DFT results

[ωB97M-V//ωB97X-D3(BJ)] the gas-phase dissociation SiMe3(NiPr2)⁺ → SiMe2(NiPr2) + CH3⁺ (remark: not checked against measurements): dissociation energy at 0 K = 6.43 eV
[ωB97M-V//ωB97X-D3(BJ)] gas-phase dissociation MoCpCl(CO)2⁻ → MoCp(CO)2 + Cl⁻ (remark: not checked against measurements): dissociation energy at 0 K = 2.49 eV
[ωB97M-V//ωB97X-D3(BJ)] MoCl5⁺ + Cl dissociation channel of the isolated, rearranged MoCl6⁺ ion (remark: not checked against measurements; far from the other functionals): dissociation energy at 0 K = 1.66 eV
[ωB97M-V//ωB97X-D3(BJ)] gas-phase dissociation Mo(CO)4(CNMe)⁺ → Mo(CO)3(CNMe) + CO⁺, CNMe: methyl isocyanide (remark: not checked against measurements; far from the other functionals): dissociation energy at 0 K = 8.70 eV
[ωB97M-V//ωB97X-D3(BJ)] gas-phase reaction WCl3Br⁻ → WCl2Br + Cl⁻ (remark: not checked against measurements): dissociation energy at 0 K = 2.58 eV
[ωB97M-V//ωB97X-D3(BJ)] the gas-phase dissociation CuCl(NH3)⁺ → CuCl⁺ + NH3 (remark: not checked against measurements; the double hybrid and the other functionals disagree): dissociation energy at 0 K = 2.87 eV
[ωB97M-V//ωB97X-D3(BJ)] the gas-phase dissociation GaCl3(NCMe)⁻ (in loosely held pieces) → GaCl2(NCMe)⁻ (as loosely held pieces) + Cl, NCMe: acetonitrile (remark: not checked against measurements): dissociation energy at 0 K = 2.89 eV
[ωB97M-V//ωB97X-D3(BJ)] loss of PF3⁺ from gaseous W(PF3)3⁺ to leave neutral W(PF3)2 (remark: not checked against measurements): dissociation energy at 0 K = 6.16 eV